Relaxed structures from a DFT study of the reaction ZnEt2 → ZnEt* + Et* (dissociative adsorption) on bare monoclinic HfO2(-111)

They can include metastable forms, forms that only their symmetry keeps from distorting, and reference structures, such as a clean host or a free molecule. Many lattices were held, and may come from another functional. Learned potentials proposed many of the starting structures, and made any amorphous part.

A slab (4 C, 10 H, 36 Hf, 72 O and 1 Zn atoms), relaxed in r2SCAN+rVV10 with the first 36 atoms held:
123
Lattice="11.8704 0 0 -4.9449 11.0328 0 0 0 27.5" pbc="T T F"
O 7.924 3.174 6
O 2.319 6.852 6
O -3.286 10.529 6
O 10.59 0.416 6.448
O 4.985 4.093 6.448
O -0.62 7.771 6.448
O 4.385 0.5 6.553
O -1.22 4.177 6.553
O 5.045 7.855 6.553
O 8.164 0.628 6.949
Hf 9.442 2.306 6.904
O 2.559 4.306 6.949
Hf 3.837 5.984 6.904
O -3.046 7.983 6.949
Hf -1.768 9.662 6.904
O 1.771 1.988 7.136
O 8.036 5.665 7.136
O 2.431 9.343 7.136
Hf 3.79 2.556 7.16
Hf -1.815 6.234 7.16
Hf 4.451 9.911 7.16
Hf 6.25 0.095 7.445
Hf 0.579 0.316 7.425
Hf 0.645 3.773 7.445
Hf 6.844 3.994 7.425
Hf 6.91 7.45 7.445
Hf 1.239 7.671 7.425
O 5.826 2.098 7.943
O 0.221 5.776 7.943
O 6.486 9.454 7.943
O -0.571 2.208 8.154
O 5.695 5.886 8.154
O 0.09 9.564 8.154
O 8.513 3.06 8.492
O 2.908 6.738 8.492
O -2.697 10.416 8.492
O 3.736 2.882 9.128
O -1.872 6.567 9.132
O 4.397 10.24 9.133
O 6.633 0.18 9.501
O 1.027 3.857 9.497
O 7.298 7.539 9.501
O 0.23 0.257 9.731
O 6.493 3.939 9.726
O 0.887 7.628 9.729
Hf 5.489 2.024 10.027
Hf -0.124 5.708 10.031
Hf 6.15 9.379 10.032
O 4.217 0.429 10.221
O -1.388 4.106 10.204
O 4.879 7.785 10.199
Hf -0.286 2.238 10.266
Hf 5.981 5.919 10.271
Hf 0.367 9.605 10.305
Hf 8.538 3.533 10.499
Hf 2.932 7.217 10.486
Hf -2.67 10.885 10.504
O 9.639 1.668 10.56
O 4.035 5.355 10.564
O -1.577 9.029 10.57
Hf 8.373 0.08 10.739
Hf 2.766 3.761 10.727
Hf -2.836 7.427 10.75
O 1.764 1.833 11.039
O 8.023 5.51 11.042
O 2.417 9.197 11.048
O 7.219 1.912 11.276
O 1.621 5.614 11.254
O -3.984 9.276 11.291
O 4.525 2.907 11.623
O -1.089 6.576 11.638
O 5.176 10.241 11.64
O -0.276 2.682 12.273
O 5.993 6.377 12.28
O 0.38 10.036 12.331
O 8.817 3.549 12.611
O 3.209 7.263 12.609
O -2.374 10.924 12.656
O 2.419 3.701 12.795
O -3.194 7.335 12.834
O 3.086 11.026 12.827
Hf 1.396 1.791 13.318
Hf 7.602 1.99 13.33
Hf 7.673 5.451 13.339
Hf 1.998 5.687 13.308
Hf 2.08 9.112 13.298
Hf -3.592 9.343 13.338
O 0.225 0.101 13.631
Hf 4.467 3.262 13.585
O 6.49 3.781 13.636
Hf -1.146 6.87 13.63
Hf 5.128 10.572 13.611
O 0.086 5.114 13.744
O 0.888 7.454 13.672
O 6.359 8.823 13.829
O 5.688 1.467 13.855
Hf -1.203 3.459 13.859
Hf 5.077 7.15 13.868
Hf -0.581 10.877 13.95
O 9.468 1.587 14.222
O 3.268 1.765 14.246
O 3.865 5.289 14.205
O -1.695 8.882 14.165
O -2.345 5.318 14.312
O 3.931 9.03 14.312
O 0.327 2.602 14.762
O 6.593 6.278 14.771
O 1.051 9.957 14.8
H 2.846 0.342 15.711
H -0.175 6.329 15.818
H -3.067 9.113 16.414
Zn -0.053 9.414 16.365
C -1.599 10.749 16.465
H -1.669 6.955 16.582
C -0.628 6.659 16.766
C -2.711 9.894 17.1
H 3.675 0.482 17.183
H -0.676 5.74 17.365
H 1.26 7.469 17.448
C 0.21 7.777 17.394
H -3.58 10.498 17.387
H -2.366 9.37 17.996
H -0.116 7.938 18.428

A slab (4 C, 10 H, 36 Hf, 72 O and 1 Zn atoms), relaxed in r2SCAN+rVV10 with the first 36 atoms held:
123
Lattice="11.8704 0 0 -4.9449 11.0328 0 0 0 27.5" pbc="T T F"
O 7.924 3.174 6
O 2.319 6.852 6
O -3.286 10.529 6
O 10.59 0.416 6.448
O 4.985 4.093 6.448
O -0.62 7.771 6.448
O 4.385 0.5 6.553
O -1.22 4.177 6.553
O 5.045 7.855 6.553
O 8.164 0.628 6.949
Hf 9.442 2.306 6.904
O 2.559 4.306 6.949
Hf 3.837 5.984 6.904
O -3.046 7.983 6.949
Hf -1.768 9.662 6.904
O 1.771 1.988 7.136
O 8.036 5.665 7.136
O 2.431 9.343 7.136
Hf 3.79 2.556 7.16
Hf -1.815 6.234 7.16
Hf 4.451 9.911 7.16
Hf 6.25 0.095 7.445
Hf 0.579 0.316 7.425
Hf 0.645 3.773 7.445
Hf 6.844 3.994 7.425
Hf 6.91 7.45 7.445
Hf 1.239 7.671 7.425
O 5.826 2.098 7.943
O 0.221 5.776 7.943
O 6.486 9.454 7.943
O -0.571 2.208 8.154
O 5.695 5.886 8.154
O 0.09 9.564 8.154
O 8.513 3.06 8.492
O 2.908 6.738 8.492
O -2.697 10.416 8.492
O 3.731 2.87 9.132
O -1.875 6.556 9.13
O 4.403 10.245 9.13
O 6.629 0.183 9.504
O 1.028 3.855 9.498
O 7.294 7.538 9.5
O 0.23 0.258 9.733
O 6.49 3.936 9.724
O 0.889 7.624 9.731
Hf 5.487 2.023 10.029
Hf -0.12 5.705 10.027
Hf 6.15 9.38 10.033
O -1.386 4.107 10.216
O 4.881 7.782 10.206
O 4.224 0.424 10.259
Hf -0.282 2.237 10.27
Hf 5.98 5.914 10.271
Hf 0.362 9.601 10.322
Hf 8.537 3.534 10.5
Hf 2.932 7.206 10.475
O -1.59 9.027 10.547
Hf -2.67 10.88 10.513
O 9.641 1.672 10.56
O 4.03 5.352 10.557
Hf 8.377 0.087 10.729
Hf 2.763 3.756 10.737
Hf -2.843 7.43 10.739
O 8.018 5.506 11.036
O 2.444 9.196 11.02
O 1.764 1.829 11.051
O 7.22 1.917 11.278
O 1.616 5.611 11.263
O -3.986 9.279 11.291
O 4.529 2.916 11.626
O -1.079 6.596 11.625
O 5.174 10.244 11.639
O -0.283 2.669 12.279
O 5.979 6.355 12.286
O 0.372 9.898 12.349
O 8.809 3.558 12.622
O 3.172 7.267 12.605
O -2.379 10.916 12.68
O 2.415 3.699 12.802
O -3.216 7.319 12.808
O 3.074 11.013 12.816
Hf 2.092 9.101 13.223
Hf 1.389 1.779 13.335
Hf 7.59 1.982 13.334
Hf 7.668 5.445 13.342
Hf 1.992 5.678 13.325
Hf -3.589 9.332 13.345
O 0.214 0.093 13.642
Hf 4.463 3.251 13.59
Hf -1.157 6.873 13.6
Hf 5.126 10.565 13.611
O 6.488 3.771 13.659
O 0.071 5.112 13.722
O 0.909 7.441 13.831
O 6.354 8.813 13.826
O 5.682 1.449 13.853
Hf -1.208 3.459 13.859
Hf 5.075 7.142 13.875
Hf -0.631 10.897 14.043
O 9.455 1.575 14.217
O 3.858 5.291 14.211
O -1.717 8.826 14.151
O 3.251 1.776 14.251
O -2.344 5.344 14.329
O 3.926 9.018 14.316
O 0.312 2.606 14.771
O 6.588 6.276 14.776
O 1.117 9.948 14.833
H -2.557 10.878 15.988
Zn 1.149 8.616 16.09
C -1.461 10.834 16.159
H 0.27 5.628 16.251
H 3.701 0.775 16.622
H -1.262 8.726 16.687
H 2.423 6.692 17.062
C -1.164 9.721 17.148
C 0.343 6.097 17.239
C 1.454 7.151 17.295
H -0.639 6.522 17.473
H -0.146 9.822 17.557
H 0.518 5.284 17.952
H -1.817 9.705 18.031
H 1.547 7.552 18.31

A slab (4 C, 10 H, 36 Hf, 72 O and 1 Zn atoms), relaxed in r2SCAN+rVV10 with the first 36 atoms held:
123
Lattice="11.8704 0 0 -4.9449 11.0328 0 0 0 27.5" pbc="T T F"
O 7.925 3.174 6
O 2.319 6.852 6
O -3.286 10.529 6
O 10.59 0.415 6.448
O 4.985 4.093 6.448
O -0.62 7.771 6.448
O 4.385 0.5 6.553
O -1.22 4.177 6.553
O 5.045 7.855 6.553
O 8.164 0.628 6.949
Hf 9.442 2.306 6.904
O 2.559 4.306 6.949
Hf 3.837 5.984 6.904
O -3.046 7.983 6.949
Hf -1.768 9.662 6.904
O 1.771 1.988 7.136
O 8.036 5.665 7.136
O 2.431 9.343 7.136
Hf 3.791 2.556 7.16
Hf -1.815 6.234 7.16
Hf 4.451 9.911 7.16
Hf 6.25 0.095 7.445
Hf 0.579 0.316 7.425
Hf 0.645 3.773 7.445
Hf 6.844 3.994 7.425
Hf 6.91 7.45 7.445
Hf 1.239 7.671 7.425
O 5.826 2.099 7.943
O 0.221 5.776 7.943
O 6.486 9.454 7.943
O -0.571 2.208 8.154
O 5.695 5.886 8.154
O 0.089 9.564 8.154
O 8.513 3.061 8.492
O 2.908 6.738 8.492
O -2.697 10.416 8.492
O 3.742 2.898 9.127
O -1.867 6.581 9.129
O 4.402 10.253 9.129
O 6.635 0.186 9.497
O 1.032 3.858 9.496
O 7.3 7.542 9.5
O 0.231 0.262 9.733
O 6.494 3.943 9.727
O 0.885 7.626 9.734
Hf 5.488 2.028 10.027
Hf -0.122 5.708 10.033
Hf 6.15 9.379 10.029
O 4.209 0.434 10.182
O -1.392 4.105 10.171
O 4.874 7.786 10.178
Hf -0.283 2.245 10.266
Hf 5.982 5.925 10.27
Hf 0.368 9.611 10.293
Hf 8.541 3.542 10.496
Hf 2.932 7.213 10.489
Hf -2.668 10.892 10.503
O 9.648 1.672 10.58
O 4.043 5.355 10.578
O -1.566 9.032 10.598
Hf 8.374 0.087 10.73
Hf 2.767 3.765 10.731
Hf -2.833 7.428 10.75
O 1.767 1.839 11.04
O 8.023 5.516 11.039
O 2.42 9.199 11.033
O 7.222 1.922 11.272
O 1.625 5.604 11.26
O -3.984 9.28 11.287
O 4.518 2.888 11.634
O -1.12 6.528 11.635
O 5.159 10.22 11.634
O -0.246 2.756 12.262
O 6.019 6.432 12.271
O 0.419 10.153 12.292
O 8.835 3.566 12.606
O 3.238 7.263 12.611
O -2.357 10.942 12.655
O 8.038 0.012 12.822
O 2.428 3.712 12.809
O -3.183 7.357 12.84
Hf 1.412 1.806 13.311
Hf 7.618 2.012 13.32
Hf 7.684 5.47 13.333
Hf 2.002 5.699 13.322
Hf 2.095 9.128 13.261
Hf -3.598 9.369 13.329
O 0.855 7.487 13.433
O 0.202 0.135 13.518
Hf 4.47 3.274 13.594
O 6.491 3.8 13.59
Hf -1.135 6.885 13.627
Hf 5.126 10.591 13.599
O 0.108 5.148 13.824
O 5.719 1.491 13.905
Hf -1.188 3.478 13.859
Hf 5.088 7.167 13.865
O 6.374 8.856 13.877
Hf -0.536 10.915 13.919
O 9.479 1.606 14.213
O 3.896 5.29 14.193
O -1.692 8.912 14.152
O 3.274 1.757 14.271
O -2.339 5.326 14.314
O 3.933 9.04 14.298
O 0.328 2.591 14.76
O 6.6 6.28 14.766
O 1.014 9.867 14.766
H 1.925 6.993 15.612
H -3.237 10.835 15.571
H -0.69 6.314 15.94
Zn -0.408 8.984 15.996
H 4.025 0.702 16.261
C 1.367 6.643 16.498
C -0.099 7.082 16.47
H 1.492 5.555 16.572
C -2.803 10.713 16.579
C -1.275 10.736 16.561
H -3.187 9.763 16.965
H 1.689 0.489 17.163
H 1.9 7.09 17.342
H -0.518 6.987 17.481
H -0.902 10.684 17.596

A slab (4 C, 10 H, 36 Hf, 72 O and 1 Zn atoms), relaxed in r2SCAN+rVV10 with the first 36 atoms held:
123
Lattice="11.8704 0 0 -4.9449 11.0328 0 0 0 27.5" pbc="T T F"
O 7.925 3.174 6
O 2.319 6.852 6
O -3.286 10.529 6
O 10.59 0.415 6.448
O 4.985 4.093 6.448
O -0.62 7.771 6.448
O 4.385 0.5 6.553
O -1.22 4.177 6.553
O 5.045 7.855 6.553
O 8.164 0.628 6.949
Hf 9.442 2.306 6.904
O 2.559 4.306 6.949
Hf 3.837 5.984 6.904
O -3.046 7.983 6.949
Hf -1.768 9.662 6.904
O 1.771 1.988 7.136
O 8.036 5.665 7.136
O 2.431 9.343 7.136
Hf 3.791 2.556 7.16
Hf -1.815 6.234 7.16
Hf 4.451 9.911 7.16
Hf 6.25 0.095 7.445
Hf 0.579 0.316 7.425
Hf 0.645 3.773 7.445
Hf 6.844 3.994 7.425
Hf 6.91 7.45 7.445
Hf 1.239 7.671 7.425
O 5.826 2.099 7.943
O 0.221 5.776 7.943
O 6.486 9.454 7.943
O -0.571 2.208 8.154
O 5.695 5.886 8.154
O 0.089 9.564 8.154
O 8.513 3.061 8.492
O 2.908 6.738 8.492
O -2.697 10.416 8.492
O 3.737 2.9 9.131
O -1.864 6.574 9.129
O 4.401 10.248 9.127
O 6.635 0.181 9.495
O 1.036 3.863 9.501
O 7.294 7.54 9.499
O 0.229 0.265 9.726
O 6.49 3.949 9.733
O 0.89 7.615 9.733
Hf 5.482 2.031 10.032
Hf -0.116 5.701 10.029
Hf 6.149 9.382 10.027
O 4.213 0.428 10.179
O -1.389 4.107 10.178
O 4.871 7.788 10.195
Hf -0.283 2.246 10.269
Hf 5.972 5.932 10.299
Hf 0.376 9.598 10.266
Hf 8.538 3.539 10.486
Hf 2.936 7.211 10.504
Hf -2.67 10.895 10.497
O 9.646 1.676 10.574
O 4.034 5.354 10.588
O -1.564 9.026 10.578
Hf 8.373 0.085 10.727
Hf -2.838 7.439 10.732
Hf 2.772 3.75 10.754
O 1.758 1.837 11.042
O 8.025 5.521 11.035
O 2.427 9.191 11.036
O 7.228 1.929 11.256
O 1.621 5.6 11.289
O -3.989 9.276 11.273
O 4.502 2.868 11.644
O -1.108 6.54 11.633
O 5.181 10.247 11.631
O -0.254 2.745 12.272
O 6.011 6.432 12.305
O 0.41 10.1 12.262
O 8.835 3.584 12.603
O -2.379 10.918 12.608
O 3.244 7.263 12.659
O 8.033 0.027 12.801
O 2.417 3.673 12.841
O -3.176 7.364 12.822
Hf 1.414 1.79 13.335
Hf 7.606 2.014 13.308
Hf 7.694 5.446 13.275
Hf 2.008 5.686 13.332
Hf 2.069 9.156 13.307
Hf -3.596 9.364 13.321
O 0.858 7.485 13.512
O 0.223 0.12 13.598
Hf 4.47 3.194 13.638
O 6.486 3.789 13.552
Hf -1.143 6.91 13.598
Hf 5.127 10.628 13.591
O 5.709 1.455 13.812
Hf -1.183 3.49 13.864
O 0.106 5.174 13.874
Hf 5.06 7.24 13.936
O 6.37 8.846 13.89
Hf -0.529 10.825 13.86
O 3.916 5.221 14.143
O 9.479 1.618 14.204
O -1.736 8.955 14.214
O 3.262 1.645 14.318
O -2.333 5.359 14.298
O 3.929 9.117 14.269
O 0.326 2.601 14.766
O 6.632 6.217 14.775
O 0.985 9.934 14.758
H 2.348 7.178 15.53
H 4.875 2.67 16.024
Zn 5.211 5.313 15.972
H 4.664 8.104 16.261
H 6.473 3.172 16.488
C 2.796 7.037 16.529
C 4.323 7.085 16.499
C 5.416 3.453 16.587
H 2.433 6.071 16.896
H 2.335 7.824 17.136
H 4.701 6.972 17.528
C 4.968 3.306 18.05
H 3.913 3.564 18.175
H 5.101 2.286 18.43
H 5.538 3.973 18.704

A slab (4 C, 10 H, 36 Hf, 72 O and 1 Zn atoms), relaxed in r2SCAN+rVV10 with the first 36 atoms held:
123
Lattice="11.8704 0 0 -4.9449 11.0328 0 0 0 27.5" pbc="T T F"
O 7.925 3.174 6
O 2.319 6.852 6
O -3.286 10.529 6
O 10.59 0.415 6.448
O 4.985 4.093 6.448
O -0.62 7.771 6.448
O 4.385 0.5 6.553
O -1.22 4.177 6.553
O 5.045 7.855 6.553
O 8.164 0.628 6.949
Hf 9.442 2.306 6.904
O 2.559 4.306 6.949
Hf 3.837 5.984 6.904
O -3.046 7.983 6.949
Hf -1.768 9.662 6.904
O 1.771 1.988 7.136
O 8.036 5.665 7.136
O 2.431 9.343 7.136
Hf 3.791 2.556 7.16
Hf -1.815 6.234 7.16
Hf 4.451 9.911 7.16
Hf 6.25 0.095 7.445
Hf 0.579 0.316 7.425
Hf 0.645 3.773 7.445
Hf 6.844 3.994 7.425
Hf 6.91 7.45 7.445
Hf 1.239 7.671 7.425
O 5.826 2.099 7.943
O 0.221 5.776 7.943
O 6.486 9.454 7.943
O -0.571 2.208 8.154
O 5.695 5.886 8.154
O 0.089 9.564 8.154
O 8.513 3.061 8.492
O 2.908 6.738 8.492
O -2.697 10.416 8.492
O 3.74 2.889 9.127
O -1.87 6.572 9.132
O 4.397 10.243 9.132
O 6.634 0.182 9.499
O 1.028 3.857 9.496
O 7.299 7.539 9.501
O 0.229 0.259 9.73
O 6.493 3.94 9.726
O 0.885 7.627 9.732
Hf 5.49 2.026 10.027
Hf -0.125 5.709 10.035
Hf 6.147 9.378 10.028
O 4.213 0.432 10.198
O -1.389 4.104 10.195
O 4.878 7.785 10.193
Hf -0.285 2.24 10.266
Hf 5.983 5.92 10.27
Hf 0.366 9.607 10.299
Hf 8.54 3.536 10.497
Hf 2.932 7.217 10.488
Hf -2.668 10.891 10.5
O 9.64 1.669 10.566
O 4.039 5.353 10.568
O -1.574 9.031 10.586
Hf 8.372 0.081 10.738
Hf 2.768 3.761 10.725
Hf -2.83 7.421 10.756
O 1.765 1.836 11.034
O 8.023 5.511 11.041
O 2.414 9.197 11.045
O 7.222 1.917 11.274
O 1.625 5.607 11.25
O -3.986 9.277 11.283
O 4.524 2.898 11.629
O -1.1 6.553 11.647
O 5.171 10.238 11.639
O -0.267 2.695 12.272
O 6.001 6.388 12.279
O 0.392 10.1 12.31
O 8.825 3.56 12.61
O 3.226 7.26 12.606
O -2.377 10.942 12.652
O 8.03 0 12.829
O 2.424 3.697 12.797
O -3.193 7.338 12.841
Hf 1.403 1.794 13.318
Hf 7.612 2.003 13.324
Hf 7.677 5.459 13.342
Hf 2 5.686 13.299
Hf 2.071 9.122 13.295
Hf -3.613 9.357 13.313
O 0.216 0.109 13.618
Hf 4.467 3.267 13.591
O 6.49 3.787 13.627
O 0.881 7.456 13.564
Hf 5.118 10.577 13.61
Hf -1.14 6.867 13.655
O 0.097 5.116 13.768
O 6.353 8.83 13.833
O 5.705 1.475 13.862
Hf -1.196 3.461 13.863
Hf 5.075 7.153 13.865
Hf -0.561 10.909 13.931
O -1.72 8.906 14.135
O 9.47 1.593 14.22
O 3.869 5.288 14.204
O 3.272 1.762 14.27
O -2.341 5.316 14.327
O 3.922 9.035 14.311
O 0.33 2.597 14.764
O 6.591 6.278 14.771
O 0.978 9.873 14.789
H -0.267 6.272 15.812
H 2.793 0.218 15.912
Zn -0.53 8.979 15.987
H 5.155 1.235 16.445
C -0.429 7.083 16.546
C -1.38 10.751 16.521
H -2.552 6.684 16.911
H 0.518 7.04 17.105
C 4.469 0.776 17.165
H -2.005 10.288 17.3
C -1.6 6.679 17.452
H 3.901 1.586 17.637
H 5.105 0.324 17.932
H -1.476 5.674 17.872
H -1.705 7.372 18.293

A slab (4 C, 10 H, 36 Hf, 72 O and 1 Zn atoms), relaxed in r2SCAN+rVV10 with the first 36 atoms held:
123
Lattice="11.8704 0 0 -4.9449 11.0328 0 0 0 27.5" pbc="T T F"
O 7.924 3.174 6
O 2.319 6.852 6
O -3.286 10.529 6
O 10.59 0.416 6.448
O 4.985 4.093 6.448
O -0.62 7.771 6.448
O 4.385 0.5 6.553
O -1.22 4.177 6.553
O 5.045 7.855 6.553
O 8.164 0.628 6.949
Hf 9.442 2.306 6.904
O 2.559 4.306 6.949
Hf 3.837 5.984 6.904
O -3.046 7.983 6.949
Hf -1.768 9.662 6.904
O 1.771 1.988 7.136
O 8.036 5.665 7.136
O 2.431 9.343 7.136
Hf 3.79 2.556 7.16
Hf -1.815 6.234 7.16
Hf 4.451 9.911 7.16
Hf 6.25 0.095 7.445
Hf 0.579 0.316 7.425
Hf 0.645 3.773 7.445
Hf 6.844 3.994 7.425
Hf 6.91 7.45 7.445
Hf 1.239 7.671 7.425
O 5.826 2.098 7.943
O 0.221 5.776 7.943
O 6.486 9.454 7.943
O -0.571 2.208 8.154
O 5.695 5.886 8.154
O 0.09 9.564 8.154
O 8.513 3.06 8.492
O 2.908 6.738 8.492
O -2.697 10.416 8.492
O 3.741 2.899 9.128
O -1.867 6.581 9.129
O 4.402 10.253 9.129
O 6.635 0.186 9.498
O 1.032 3.858 9.496
O 7.299 7.542 9.5
O 0.231 0.261 9.733
O 6.494 3.943 9.727
O 0.885 7.625 9.735
Hf 5.488 2.028 10.027
Hf -0.121 5.707 10.034
Hf 6.149 9.379 10.03
O 4.209 0.434 10.182
O -1.392 4.104 10.172
O 4.874 7.786 10.179
Hf -0.283 2.244 10.266
Hf 5.982 5.925 10.27
Hf 0.368 9.611 10.293
Hf 8.541 3.542 10.496
Hf 2.931 7.213 10.491
Hf -2.668 10.892 10.504
O 9.647 1.672 10.582
O 4.043 5.354 10.579
O -1.566 9.032 10.599
Hf 8.374 0.086 10.73
Hf 2.767 3.765 10.733
Hf -2.834 7.428 10.749
O 1.767 1.838 11.041
O 8.022 5.517 11.04
O 2.42 9.198 11.034
O 7.222 1.922 11.273
O 1.625 5.603 11.262
O -3.984 9.28 11.287
O 4.518 2.887 11.635
O -1.122 6.527 11.634
O 5.158 10.219 11.634
O -0.245 2.757 12.262
O 6.019 6.433 12.272
O 0.42 10.155 12.292
O 8.834 3.566 12.606
O 3.238 7.263 12.613
O -2.356 10.94 12.655
O 8.038 0.011 12.823
O 2.428 3.712 12.811
O -3.182 7.359 12.84
Hf 1.412 1.806 13.312
Hf 7.618 2.011 13.321
Hf 7.685 5.47 13.332
Hf 2.002 5.699 13.325
Hf 2.096 9.128 13.262
Hf -3.597 9.369 13.33
O 0.853 7.487 13.427
O 0.201 0.136 13.513
Hf 4.47 3.273 13.595
O 6.491 3.8 13.59
Hf -1.135 6.886 13.625
Hf 5.126 10.591 13.598
O 0.106 5.149 13.824
O 5.72 1.49 13.91
Hf -1.187 3.479 13.858
Hf 5.089 7.167 13.866
O 6.375 8.858 13.879
Hf -0.534 10.911 13.918
O 9.479 1.606 14.213
O 3.897 5.289 14.194
O -1.691 8.912 14.156
O 3.274 1.755 14.273
O -2.34 5.327 14.314
O 3.933 9.041 14.299
O 0.328 2.592 14.76
O 6.602 6.281 14.767
O 1.011 9.862 14.768
H -3.214 10.788 15.547
H 1.925 7.002 15.6
H -0.704 6.321 15.946
Zn -0.409 8.982 16.018
H 4.061 0.689 16.255
H 1.483 5.53 16.508
C 1.368 6.622 16.475
C -0.094 7.076 16.473
C -2.793 10.749 16.567
C -1.265 10.737 16.571
H -3.201 9.843 17.026
H 1.71 0.583 17.069
H 1.912 7.03 17.331
H -0.496 6.978 17.49
H -0.913 10.701 17.613

A slab (4 C, 10 H, 36 Hf, 72 O and 1 Zn atoms), relaxed in r2SCAN+rVV10 with the first 36 atoms held:
123
Lattice="11.8704 0 0 -4.9449 11.0328 0 0 0 27.5" pbc="T T F"
O 7.925 3.174 6
O 2.319 6.852 6
O -3.286 10.529 6
O 10.59 0.415 6.448
O 4.985 4.093 6.448
O -0.62 7.771 6.448
O 4.385 0.5 6.553
O -1.22 4.177 6.553
O 5.045 7.855 6.553
O 8.164 0.628 6.949
Hf 9.442 2.306 6.904
O 2.559 4.306 6.949
Hf 3.837 5.984 6.904
O -3.046 7.983 6.949
Hf -1.768 9.662 6.904
O 1.771 1.988 7.136
O 8.036 5.665 7.136
O 2.431 9.343 7.136
Hf 3.791 2.556 7.16
Hf -1.815 6.234 7.16
Hf 4.451 9.911 7.16
Hf 6.25 0.095 7.445
Hf 0.579 0.316 7.425
Hf 0.645 3.773 7.445
Hf 6.844 3.994 7.425
Hf 6.91 7.45 7.445
Hf 1.239 7.671 7.425
O 5.826 2.099 7.943
O 0.221 5.776 7.943
O 6.486 9.454 7.943
O -0.571 2.208 8.154
O 5.695 5.886 8.154
O 0.089 9.564 8.154
O 8.513 3.061 8.492
O 2.908 6.738 8.492
O -2.697 10.416 8.492
O 3.74 2.889 9.127
O -1.869 6.576 9.132
O 4.401 10.25 9.129
O 6.633 0.184 9.5
O 1.029 3.859 9.495
O 7.302 7.541 9.502
O 0.229 0.258 9.733
O 6.494 3.941 9.726
O 0.885 7.627 9.734
Hf 5.49 2.026 10.027
Hf -0.124 5.709 10.031
Hf 6.15 9.378 10.03
O 4.212 0.432 10.205
O -1.392 4.106 10.182
O 4.878 7.784 10.181
Hf -0.285 2.241 10.264
Hf 5.983 5.923 10.269
Hf 0.367 9.61 10.308
Hf 8.54 3.538 10.497
Hf 2.933 7.218 10.485
Hf -2.669 10.887 10.503
O 9.645 1.669 10.575
O 4.04 5.354 10.572
O -1.574 9.031 10.587
Hf 8.372 0.081 10.734
Hf 2.768 3.763 10.724
Hf -2.833 7.427 10.757
O 1.766 1.836 11.033
O 8.022 5.512 11.042
O 2.424 9.198 11.036
O 7.22 1.918 11.274
O 1.622 5.609 11.254
O -3.984 9.279 11.291
O 4.523 2.895 11.629
O -1.1 6.546 11.646
O 5.158 10.22 11.634
O -0.253 2.737 12.261
O 6.005 6.411 12.275
O 0.407 10.087 12.315
O 8.829 3.558 12.607
O 3.225 7.264 12.604
O -2.367 10.949 12.666
O 8.032 0.005 12.827
O 2.427 3.704 12.795
O -3.197 7.343 12.842
Hf 1.407 1.798 13.299
Hf 7.613 2.005 13.323
Hf 7.68 5.464 13.335
Hf 2.003 5.689 13.304
Hf 2.084 9.119 13.279
Hf -3.6 9.363 13.332
O 0.198 0.124 13.525
Hf 4.468 3.277 13.587
O 6.489 3.795 13.603
Hf -1.137 6.862 13.641
O 0.887 7.458 13.586
Hf 5.122 10.583 13.6
O 0.107 5.122 13.809
O 5.71 1.489 13.895
Hf -1.192 3.462 13.86
Hf 5.082 7.165 13.866
O 6.367 8.845 13.865
Hf -0.565 10.934 13.951
O -1.678 8.89 14.097
O 9.473 1.597 14.217
O 3.873 5.295 14.204
O 3.267 1.776 14.265
O -2.342 5.313 14.315
O 3.93 9.034 14.304
O 0.326 2.575 14.757
O 6.595 6.28 14.769
O 1.02 9.884 14.796
H 1.605 0.426 15.802
Zn -0.376 8.948 15.888
H -0.442 6.276 15.974
H -3.25 9.704 16.098
H 3.934 0.779 16.339
C -2.87 10.689 16.423
C -1.341 10.765 16.378
H -2.845 7.066 16.491
C -0.651 7.143 16.625
C -2.048 6.992 17.241
H 0.119 7.023 17.399
H -0.942 10.461 17.364
H -3.289 10.837 17.425
H -2.183 6.024 17.739
H -2.239 7.771 17.986
